We ran DFT (PBEsol) on an As atom occupying a Bi lattice site in palladium bismuth telluride (Pd2BiTe3) in #164 (1 in 6) and found that its DOS within ~0.4 eV of E_F is 0.470 states/eV per atom. When a neutral interstitial C atom in Sc-Cu-Ga compound ScCu5Ga7 in #5 (26-atom cell) is calculated with DFT-LDA, the DOS within ~0.4 eV of E_F is 0.273 states/eV per atom. When a neutral O interstitial in SrCuO6I in P312 (27-atom cell, from the pure elements) is calculated with hybrid DFT (HSE06) (remark: doubtful: two programs disagree under PBEsol), the ΔE_f is 1.54 eV. We ran hybrid DFT (HSE06) on a Te atom occupying a P lattice site (next to 1 P) in barium phosphide (Ba5P4) in #64 (1 in 16) and found that its calculated widest DOS gap near the Fermi level E_F is 1.520 eV and its calculated HOMO-LUMO energy gap ΔE_HL is 0.000 eV.